Calculated properties

Calculations on Cr on Hf's site in monoclinic HfO2 (P21/c) (charge -2, spin 2, about C1 symmetry, nucleus: O with 3 Hf at 2.05 to 2.17 Å, 2.76 Å from the atom with the most spin) with HSE06 yield an isotropic ¹⁷O HFCC of -3.93 MHz, an electron–nuclear dipolar coupling constant T for ¹⁷O (A∥ = A_iso + 2T) of -0.92 MHz, a ¹⁷O quadrupolar coupling constant CQ of 0.92 MHz, an EFG asymmetry (Vxx − Vyy)/Vzz of 0.19, a site spin magnetisation (Voronoi-cell integration) of 0.024 electrons and an integrated s spin density inside the atomic PAW sphere of 0.002 electrons.

Calculations on the prereaction complex for the ligand exchange RuF₅(g) + Si₂H₆(g) → RuHF₄(g) + SiH₃SiH₂F(g) (quartet) with ωB97X-D3(BJ) yield a Ru-F internuclear distance for the bond broken in going from reactants to products of 1.85 Å, a Ru-F Mayer bond order (bond broken by the reaction) of 0.81, a Si-H internuclear distance for the bond broken in going from reactants to products of 1.56 Å, a Si-H Mayer bond order (bond broken by the reaction) of 0.55, a Ru–H separation for the bond created by the reaction of 1.81 Å and a Ru-H MBO (bond formed on reaction) of 0.38.

Calculations on gaseous Nb(NtBu)Br3 (name: tribromo(tert-butylimido)niobium) with r²SCAN-D4//ωB97X-D3(BJ) (remark: not checked against measurements) yield a vertical ionisation energy (VIE) of 9.13 eV, an adiabatic ionization energy of 8.79 eV, an EA (vertical) of 1.16 eV, an electron affinity (adiabatic) of 1.70 eV and a negative-ion vertical detachment energy of 2.01 eV.

Calculations on the gas-phase dissociative electron attachment e⁻ + SiEt2Cl → SiEtCl + C2H5⁻ with CCSD(T)//ωB97X-D3(BJ) (remark: not checked against measurements) yield a thermochemical onset at 0 K of 2.44 eV.

Calculations on interstitial O at the asymmetric 35.4° grain boundary (1 -4 1)/(-11 -4 5) (Σ27) in fcc Cu (site ranked 48 of 91 from the most stable by a learned potential, 1.23 solute atoms per nm²) with RPBE (remark: not checked against measurements) yield an E_seg relative to the most stable site in bulk Cu (negative if bound) of -0.69 eV.

Calculations on a Si atom (bonded to 2 O at 1.63 to 1.83 Å and 2 Si at 2.36 to 2.37 Å; 2.4 Å from the defect's centre; 0.7 Å into the Si0.75Ge0.25 from the interface) at interstitial H (charge +1; 1.0 Å into the amorphous SiO2 from the interface) in a stack of Si₀.₇₅Ge₀.₂₅(001)/SiO₂ heterostructure with the Si₀.₇₅Ge₀.₂₅ epitaxially strained to Si with HSE06 ΔSCF (remark: atoms' shifts narrowly missed their lab check; one small model of the interface; the alloy is an ordered stand-in; the frozen core made Si's shifts 12% too large in test molecules) yield a Si 2p chemical shift relative to the same atom in the absence of the defect of 0.94 eV.

Calculations on an isolated neutral Kr–Bi atom pair (lowest electronic state found, the interaction energy over the bare nuclei's repulsion) with scalar-relativistic r²SCAN (remark: not checked against measurements; lacks spin-orbit coupling, which matters here) yield a screening function of the repulsive pair potential at 1.1 Å of 0.00475, a screening function of the repulsive pair potential at 1.2 Å of 0.00351, a screening function of the repulsive pair potential at 1.3 Å of 0.00263, a screening function of the repulsive pair potential at 1.4 Å of 0.00197, a screening function of the repulsive pair potential at 1.5 Å of 0.00148 and a screening function of the repulsive pair potential at 1.6 Å of 0.00112.

With r²SCAN+rVV10, we obtain for the reaction Si-O + H2O → Si-OH + H-O of one molecule with one Si-O bond in SiOₓ glass (x = 1.75, simulated as Si₄₀O₇₀) (at one 1.62 Å bond picked as typical, with the attacked Si bonded to 4 O, and the leaving O to 2 Si at an angle of 127° to the bond, before the molecule comes) (remark: the glass is a bond-switching model) a net Bader charge of the silicon atom under attack of 3.26 e and a Bader charge q(O) of the leaving atom of -1.63 e.